DFT results

Task: estimate the PBEsol on rescaled r2SCAN geometries result for cleavage through a sheet of Zr on Co sites in the (111) plane of CoSi2 [Fm-3m] (fluorite-type structure, 2.05 Zr per nm² or 1 per 4 primitive cells of the plane, neutral cell, cut between atomic planes 1.53 Å apart, with Si outermost on both sides) (remark: not checked against measurements).
Answer: rigid ΔW_sep per Zr atom (doped minus pure crystal) -0.79 eV, maximum traction under rigid separation (estimated at the r2SCAN peak-traction opening) 27.4 GPa and relative change in peak traction compared with the pure crystal, estimated at the r2SCAN peak opening -6.1 %